First-principles data

monoclinic In2Ga2AsP2Sb (space group No. 3), +1% biaxial strain in the (100) plane | MACE-MPA-0 (machine-learned potential) | volume 26.8 A^3/atom
hexagonal Zn3Al (space group No. 187) | PBEsol (remark: without LO-TO splitting) | maximum zone-center phonon frequency (no LO-TO splitting) 190 cm^-1
Ca3GeF2 (space group Cmcm) | PBEsol (remark: doubtful) | m_e* 0.18 m_0
hexagonal W2Nb3C5 (space group No. 187) | r2SCAN+rVV10 | DOS within ~0.2 eV of E_F 0.517 states/eV per atom